{"compound": "BaSn2O5", "space_group": "No. 166", "method": "r2SCAN", "calculated band gap Eg [eV]": 1.1}
{"compound": "La5Cr5O14", "space_group": "No. 15", "method": "HSE06", "highest magnetic moment on any atom [μB]": 2.67, "Js [T]": 0.00, "energy advantage of parallel spin alignment over the best alternative arrangement [meV per magnetic atom]": -149}
{"compound": "Cu2FeRh3O7", "space_group": "No. 160", "method": "r2SCAN+U", "remark": "the magnetic order is undecided", "highest magnetic moment on any atom [μB]": 3.65, "Js [T]": 0.00}
{"compound": "Ta3Pt4C", "space_group": "No. 148", "method": "r2SCAN", "total magnetic moment per atom [μB per atom]": 0.0}